Simulation summary

Task: estimate the r2SCAN result for B substituting for Ga in hexagonal GaN (charge +1, C3v symmetry, local vibrational mode: the highest of 6, 2-fold degenerate).
Answer: share of the mode's kinetic energy (on the defect's B) 0.67, share of the mode's kinetic energy (on an N 1.53 Å from the defect's B, the higher in share of 2 such) 0.10, share of the mode's kinetic energy (on an N 1.53 Å from the defect's B, the lower in share of 2 such) 0.10 and share of the mode's kinetic energy (on an N 1.54 Å from the defect's B) 0.08